Calculated properties

1. SiH3SiH2SiH2 adsorbed on the Ru/Si-terminated (110) facet of RuSi with CsCl-type structure at an O precoverage of 12.3 per nm², 0.97 nm² of surface per periodic cell: rev-vdW-DF2 (remark: the surface itself rearranges; the layer rearranges into a lower form than its reference; the search may have missed a lower arrangement of the layer; may include a further rebuilding of the surface) shortest bond from adsorbate Si to surface Ru 2.48 Å, shortest bond from adsorbate Si to surface Si 2.64 Å, shortest bond from adsorbate H to surface Ru 1.70 Å, longest Si-H bond length within the adsorbate 1.69 Å, Si-Si bond length within the adsorbate 2.37 Å